First-principles data

LiSrP3O9 (P-1)
functional: r2SCAN shifted to the HSE06 gap
refractive index at 589 nm (at 30° from a): 1.58
refractive index at 589 nm (at 42° from c): 1.60
refractive index at 589 nm (at 44° from b): 1.62

Mg2ZrO4 (C2/m)
functional: r2SCAN shifted to the HSE06 gap
refractive index at 589 nm (at 24° from a): 1.73
refractive index at 589 nm (at 40° from c): 1.84
refractive index at 589 nm (along b): 1.85

K3Mg2Br7 (Cmmm)
functional: r2SCAN+rVV10 shifted to the HSE06 gap
refractive index at 589 nm (along a): 1.77
refractive index at 589 nm (along b): 1.77
refractive index at 589 nm (along c): 1.78

Rb2OsI2Br4 (Fmmm)
functional: r2SCAN+rVV10 shifted to the HSE06 gap
refractive index at 589 nm (along a): 2.88
refractive index at 589 nm (along b): 2.75
refractive index at 589 nm (along c): 2.17

Rb2SrPaS4 (P2/m)
functional: r2SCAN+rVV10 shifted to the HSE06 gap
refractive index at 589 nm (at 34° from c): 2.07
refractive index at 589 nm (along b): 2.16
refractive index at 589 nm (at 17° from a): 2.27

CuGaCrO4 (P4_122)
functional: r2SCAN+U shifted to the HSE06 gap
refractive index at 589 nm (across c): 2.14
refractive index at 589 nm (along c): 1.99

C7H10CuF6NS2 (C2/c)
functional: r2SCAN+rVV10 shifted to the HSE06 gap
refractive index at 589 nm (nearly perpendicular to the ab plane): 1.58
refractive index at 589 nm (at 10° from a): 1.87
refractive index at 589 nm (along b): 2.05

Li2ScInO4 (P2/m)
functional: r2SCAN shifted to the HSE06 gap
refractive index at 589 nm (nearly perpendicular to the bc plane): 1.89
refractive index at 589 nm (at 3° from c): 1.96
refractive index at 589 nm (along b): 1.98

PbBeGeO4 (Cm)
functional: r2SCAN shifted to the HSE06 gap + SOC
refractive index at 589 nm (along a): 1.96
refractive index at 589 nm (perpendicular to the ab plane): 1.99
refractive index at 589 nm (along b): 2.01

Bi2MnF12 (P1)
functional: r2SCAN+U shifted to the HSE06 gap
refractive index at 589 nm (at 41° from b): 1.82
refractive index at 589 nm (at 29° from c): 1.90
refractive index at 589 nm (at 32° from a): 1.93

ordered Cs0.5Li0.5FeCl3 (P1)
functional: r2SCAN+U+rVV10 shifted to the HSE06 gap
refractive index at 589 nm (at 42° from b): 1.68
refractive index at 589 nm (at 5° from a): 1.70
refractive index at 589 nm (at 15° from c): 1.71

KAg2PSeS3 (Cm)
functional: r2SCAN shifted to the HSE06 gap
refractive index at 589 nm (at 15° from a): 2.37
refractive index at 589 nm (along b): 2.54
refractive index at 589 nm (at 55° from c): 2.56

otavite (CdCO3) (R-3c)
functional: r2SCAN shifted to the HSE06 gap
refractive index at 589 nm (across c): 1.83
refractive index at 589 nm (along c): 1.63
expt.: refractive index = 1.851 (otavite, calcite type, at 589 nm, in the basal plane), refractive index = 1.607 (calcite type, at 589 nm, along c)

C10H22Cl2CuN2 (C2)
functional: r2SCAN+rVV10 shifted to the HSE06 gap
refractive index at 589 nm (at 4° from a): 1.64
refractive index at 589 nm (nearly perpendicular to the ab plane): 1.74
refractive index at 589 nm (along b): 1.75

CsGdSeS (P-6m2)
functional: r2SCAN+rVV10 shifted to the HSE06 gap
refractive index at 589 nm (across c): 2.42
refractive index at 589 nm (along c): 2.33

PMCA Cu2ZnSnS4
functional: r2SCAN shifted to the HSE06 gap
refractive index at 589 nm (across c): 2.88
refractive index at 589 nm (along c): 3.19
expt.: Cu2ZnSnS4 (I-4): refractive index = 2.812 (at 619.9 nm, 300 K, spectroscopic ellipsometry), refractive index = 1.912 (at 193.7 nm, 300 K, spectroscopic ellipsometry)